Simulation summary

Q: What does r2SCAN meta-GGA give for Ti₅MoN₆ (C2/m)?
A: The elastic constant (C11) is 538 GPa, the elastic constant (C12) is 187 GPa, the elastic constant (C13) is 201 GPa, the elastic constant (C22) is 517 GPa, the elastic constant (C23) is 211 GPa and the elastic constant (C33) is 509 GPa.